Q: What does r2SCAN meta-GGA give for the bcc Mo Σ13 (431)[-111] symmetric tilt grain boundary containing Ga (solute swapped for a Mo atom 3.5 Å from the plane of the boundary, one per 1.01 nm² of boundary area) (remark: this method missed its lab check)?
A: The segregation energy relative to a substitutional site in bulk Mo (negative = favorable segregation) is 0.21 eV.

Q: What does DFT (PBEsol) give for Mn at the coincidence interface of Mo(110) with TiN(001) (one solute atom per 0.84 nm², matched at 12:10 surface cells, rotated by 26.2°, TiN strained by -1.9% and -4.1%) (remark: not checked against measurements; an idealized interface, with no sites tried inside the TiN)?
A: The E_seg,min (from a bulk Mo substitutional site, negative if bound) is -0.40 eV.